First-principles data

Zr2VC3 [#71] by r²SCAN -> density ρ 6.37 g/cm3, decomposition energy (negative if stable) 173 meV atom⁻¹, cohesive energy 7.18 eV/atom, DOS at EF 0.36 per eV per atom
FeCo3Ga4 [#229] by r²SCAN -> density ρ 8.90 g/cm3, decomposition energy (negative if stable) 92 meV atom⁻¹, cohesive energy 3.90 eV/atom, DOS at EF 0.34 per eV per atom
Mn3GeO6 [#146] by r²SCAN+U -> density ρ 5.33 g/cm3, decomposition energy (negative if stable) 25 meV atom⁻¹
Pd4AuBi [#123] by r²SCAN -> density ρ 13.66 g/cm3, decomposition energy (negative if stable) -11 meV atom⁻¹, cohesive energy 3.90 eV/atom, DOS at EF 0.17 per eV per atom
HfZrO4 [I41md], no spin by r²SCAN -> density ρ 7.27 g/cm3, cohesive energy 7.62 eV/atom
CuMgInTe3 [Cm] by r²SCAN+rVV10 -> density ρ 5.22 g/cm3, decomposition energy (negative if stable) 26 meV atom⁻¹, cohesive energy 3.21 eV/atom
Ca5V3O12 [#19] by r²SCAN+U -> density ρ 3.20 g/cm3, decomposition energy (negative if stable) -9 meV atom⁻¹
rock-salt GaN [Fm-3m] by r²SCAN -> density ρ 7.42 g/cm3, decomposition energy (negative if stable) 475 meV atom⁻¹, cohesive energy 3.99 eV/atom; vs expt.: GaN (P63mc): density = 6.1 g/cm³ (298 K); GaN (wurtzite, P63mc): cohesive energy = 4.64 eV per atom